We ran B3LYP-D4/C-PCM on Si-H oxidation of SiH3-H by CH3COOOH(aq) (3 additional explicit water molecules, 1 M etchant, single-step oxidation) (remark: this method missed its lab check) and found that its Gibbs energy rise at 25 °C (between the two points that set ωB97M-V's barrier) is 128.2 kJ/mol.